| crystal | space group | system | theory | remark | result |
|---|---|---|---|---|---|
| gallium aluminum antimonide (GaAl6Sb7) | No. 160 | neutral gallium-on-antimony antisite defect (site 2 of 7), 42-atom cell | r2SCAN | - | calculated gap between filled and empty levels 0.000 eV |
| magnesium silver phosphide (MgAgP) | No. 216 | (110) slab, 10.7 Å film | rSCAN | - | electron affinity 4.1 eV |
| Ba-Pd compound BaPd5 | No. 191 | cadmium substitutional on palladium (6-fold site), 1 in 30 | r2SCAN-L | doubtful: it includes the strain energy of another functional's geometry | substitution energy -0.7 eV |
| lanthanum nickel zinc silicide (La2Ni3ZnSi4) | No. 21 | - | LDA | - | density of states within about 0.4 eV of the Fermi level 0.435 states/eV per atom |
| TaGaOCl4 | No. 5 | 2D slab, 1 layer | LDA | - | ionization energy 7.2 eV |
| sodium calcium bismuth oxide (Na3Ca2BiO6) | No. 70 | neutral interstitial calcium, 24-atom cell | HSE06 | - | calculated widest gap near the Fermi level 2.529 eV; calculated gap between filled and empty levels 1.504 eV |
| iron silicide (Fe2Si) | No. 164 | chromium substitutional on iron (next to 3 Fe and 5 Si), 1 in 24 | PBEsol | doubtful | lattice constant a 3.888 Å; lattice constant c 4.781 Å; mean distance from the doped site to its 8 nearest neighbours 2.399 Å; change in volume per atom 0.371 % |
| hexagonal delafossite ScCuO2 | - | vanadium substitutional on copper, 5.56% V | HSE06 | - | calculated gap between filled and empty levels 1.590 eV; net spin moment of the cell 2 μB; largest spin moment on one atom 1.500 μB |